Computed values

## low-cristobalite SiO₂(101) (single-silanol coverage: 4.9 nm⁻²), band of the Hf-Cl stretch of Cl bonded to Hf (one mode per cell) at the reacting site before the step O-HfCl2(OH)* + H2O → O-HfCl(OH)2* + HCl (earlier: HfCl4 binds at O-H and loses Cl as HCl, then H2O replaces the grafted group's Cl with OH, releasing HCl), 1.6 nm² supercell
PBEsol results
remark: not checked against measurements; less sure, as it couples to atoms that were held
infrared intensity I⊥ (per cell, field perpendicular to the surface plane): 43 km/mol

## isolated Rh adatom on 2 ML of pseudomorphic Rh on Cu(111)
PBEsol results
remark: not checked against measurements; a lower route may have been missed; the adatom is partly embedded, or the surface buckles under it; the added element's arrangement is assumed
activation energy for adatom exchange with a surface atom: 0.897 eV